According to r²SCAN+D4, a neutral In-on-As antisite defect (site 1 of 2) in In₄NAs₃ (#38) (32-atom host supercell, chemical potentials taken from the elemental phases) has a defect formation enthalpy ΔHf of 1.69 eV.
At the AM05 level, a neutral vacancy on the Se sublattice in CdMg₃Se₄ (#215) (32-atom host supercell, chemical potentials taken from the elemental phases) (remark: doubtful: it includes the strain energy of another functional's geometry) shows a defect formation enthalpy ΔHf of 3.45 eV.
According to HSE06, a neutral vacancy on the F sublattice (site 3 of 3) in InPd₂F₈ (#12) (33-atom host supercell, chemical potentials taken from the elemental phases) (remark: doubtful: it includes the strain energy of another functional's geometry) has a defect formation enthalpy ΔHf of 2.16 eV.
At the HSE06 level, a neutral vacancy on the Ga sublattice in Ga₃IrTa₂ (#194) (36-atom host supercell, chemical potentials taken from the elemental phases) (remark: doubtful: it includes the strain energy of another functional's geometry) shows a defect formation enthalpy ΔHf of 1.63 eV.
According to PET-MAD-S 1.6 (machine-learned potential), a neutral Tl-on-Pd antisite defect in PdTlF₃ (#221) (40-atom host supercell, chemical potentials taken from the elemental phases) has a defect formation enthalpy ΔHf of -1.33 eV.
According to r²SCAN, a neutral vacancy on the Cu sublattice in CuKS (#194) (24-atom host supercell, chemical potentials taken from the elemental phases) has a defect formation enthalpy ΔHf of 0.09 eV.
According to GGA-PBEsol, a neutral vacancy on the Ga sublattice in GaLa₃O (#123) (25-atom host supercell, chemical potentials taken from the elemental phases) has a defect formation enthalpy ΔHf of 1.16 eV.
At the r²SCAN+rVV10 level, a neutral vacancy on the Ni sublattice (next to 9 Co and 3 Ni) in Ni₃Co₁₃ (#38) (supercell of 32 atoms, under nickel-rich conditions) (remark: doubtful: it includes the strain energy of another functional's geometry) shows a defect formation enthalpy ΔHf of 2.04 eV.
According to LDA, a neutral vacancy on the Ni sublattice (6-fold site) in Ni₅PtSe₈ (#119) (28-atom host supercell, chemical potentials taken from the elemental phases) (remark: doubtful: it includes the strain energy of another functional's geometry) has a defect formation enthalpy ΔHf of 1.49 eV.
According to PET-MAD-S 1.6 (machine-learned potential), a neutral Ag-on-Cu antisite defect (next to 2 Ag, 6 Cu and 4 Pd) in Cu₅AgPd₂ (#139) (32-atom host supercell, chemical potentials taken from the elemental phases) has a defect formation enthalpy ΔHf of 0.30 eV.
According to GGA-PBEsol, a neutral vacancy on the Ni sublattice in Ni₂Pd₂PtFe₃ (#8) (32-atom host supercell, chemical potentials taken from the elemental phases) has a defect formation enthalpy ΔHf of 1.86 eV.
According to GGA-PBEsol, a neutral Sn-on-Ge antisite (next to 4 Si) in SnSi5Ge6 (P2) (24-atom cell, from the pure elements) has a defect formation enthalpy ΔHf of 0.43 eV.
According to r²SCAN+D3(BJ)-ATM, a neutral S-on-Mo antisite (site 2 of 3) in TiMo3S5Se3 (Cm) (24-atom cell, from the pure elements) has a defect formation enthalpy ΔHf of 5.94 eV.
At the r²SCAN level, a neutral vacancy on the O sublattice (3-fold site) in PbZr₃O₈ (#121) (24-atom host supercell, chemical potentials taken from the elemental phases) shows a defect formation enthalpy ΔHf of 2.32 eV.
At the PET-OMat-S (machine-learned potential) level, a neutral vacancy on the Ca sublattice (4-fold site) in Ca₅Ge₃ (#140) (supercell of 32 atoms, under germanium-rich conditions) shows a defect formation enthalpy ΔHf of 0.75 eV.
At the r²SCAN level, a neutral vacancy on the Ta sublattice (6-fold site) in TaKO₃ (#15) (40-atom host supercell, chemical potentials taken from the elemental phases) shows a defect formation enthalpy ΔHf of 13.24 eV.